We ran r2SCAN+rVV10 on the (110) 180° DW in polar Pca21-phase ZrO₂ (a twin that exchanges a and b, by the operation (b,a,-c)) and found that its mean bond distance around Zr atoms in the domain interior is 2.160 Å, its average bond length of Zr at the domain wall is 2.163 Å and its mean Zr bond length at the transition state for domain-wall motion is 2.191 Å.
We ran r2SCAN+rVV10 on the (010) 180° DW in polar Pca21-phase Hf₀.₅Zr₀.₅O₂ (with the tetragonal pattern kept and the polar layers shifted by half a cell, cations ordered in planes that alternate along a) and found that its mean bond distance around Zr atoms in the domain interior is 2.159 Å, its mean bond distance around Hf atoms in the domain interior is 2.144 Å, its average bond length of Zr at the domain wall is 2.193 Å, its average bond length of Hf at the domain wall is 2.180 Å, its mean Hf bond length at the transition state for domain-wall motion is 2.193 Å and its mean Zr bond length at the transition state for domain-wall motion is 2.241 Å.
When perovskite-type BaZrO₃ co-doped on the Zr sublattice with 1 Mg and 2 Nb per 8 formula units (lowest arrangement found, stress-free, space group P4/m) is calculated with r2SCAN+rVV10 (remark: not checked against measurements; its symmetry isn't settled), the avg. bond distance for Zr is 2.091 Å, the shortest Zr bond length is 2.050 Å, the effective coordination number (ECoN) of Zr is 6, the maximum Zr displacement from the ideal position is 0.00 Å and the maximum O displacement from the ideal position is 0.11 Å.